Calculated properties

ordered MnGa$_{0.75}$Al$_{0.25}$ [No. 47]
functional: RPBE
mean density of states in a window of roughly ±0.2 eV centred on E$_{F}$: 0.516 states/eV per atom
spin polarization near E$_{F}$: -40.19 %
maximum atom-resolved spin moment: 2.648 μ_B

TiSSe [No. 160]
functional: PBE+D3(BJ)
remark: doubtful
mean density of states in a window of roughly ±0.2 eV centred on E$_{F}$: 0.256 states/eV per atom

bismuth dioxide (BiO$_{2}$) [No. 136], +3.6% uniaxial strain along [001], other dimensions held
functional: GGA-PBEsol
mean density of states in a window of roughly ±0.2 eV centred on E$_{F}$: 0.381 states/eV per atom
energy relative to the unstrained structure: 14.09 meV atom⁻¹
σ (uniaxial, tension positive): 8.430 GPa

lutetium nickel borocarbide (LuNi$_{2}$B$_{2}$C) [No. 139], -1% biaxial strain in the (110) plane
functional: GGA-PBE
mean density of states in a window of roughly ±0.2 eV centred on E$_{F}$: 0.482 states/eV per atom
energy relative to the unstrained structure: 2.627 meV atom⁻¹
⟨σ$_{∥}$⟩ (tension positive): -4.039 GPa

FePd2Pt [Pmmm], -0.8% uniaxial strain along [010]
functional: GGA-PBEsol
mean density of states in a window of roughly ±0.2 eV centred on E$_{F}$: 0.975 states/eV per atom
Fermi-surface average of v$_{F}$: 3.166 10⁵ m/s
spin polarization near E$_{F}$: -30.76 %
maximum atom-resolved spin moment: 3.106 μ_B
energy relative to the unstrained structure: 0.407 meV atom⁻¹
σ (uniaxial, tension positive): -1.052 GPa

alpha-tantalum hemicarbide [No. 164]
functional: WC
mean density of states in a window of roughly ±0.2 eV centred on E$_{F}$: 0.231 states/eV per atom
Fermi-surface average of v$_{F}$: 4.610 10⁵ m/s

Au6InSn [P4/mmm]
functional: LDA (VWN)
mean density of states in a window of roughly ±0.2 eV centred on E$_{F}$: 0.339 states/eV per atom

PtAu [R-3m]
functional: optB88-vdW
mean density of states in a window of roughly ±0.2 eV centred on E$_{F}$: 0.581 states/eV per atom
Fermi-surface average of v$_{F}$: 6.382 10⁵ m/s